Calculated properties

LiPtSn (space group P6₃/mmc, no. 194)
functional: the relaxation of a second structure type (r2SCAN)
computed Eg^KS(half-Heusler) − Eg^KS(initial phase): 0.00 eV
volume change on transformation to the half-Heusler structure: 12.2 %

NaPRa (space group Pnma, no. 62)
functional: the relaxation of a second structure type (r2SCAN)
computed Eg^KS(half-Heusler) − Eg^KS(initial phase): -0.55 eV
volume change on transformation to the half-Heusler structure: 17.3 %